Computed values

We ran HSE06 on Cd2SSe [Pmn2_1, no. 31] (on the lattice of Sn2SSe) and found that its computed band gap E_g is 0.82 eV. We ran LAK on Pb3Ge5 [Pmm2, no. 25] (on the lattice of Sn3Ge5) and found that its computed band gap E_g is 0.00 eV.